DFT results

cubic magnesium hexafluorozirconate, pressurized to 20 GPa / HSE06@PBE / theoretical band gap: 10.14 eV